formula  symmetry  method  remark  formation energy [eV/atom]
Pb₅HgTe₆  P6̄m2  r2SCAN  doubtful: it includes the strain energy of another functional's geometry  -0.3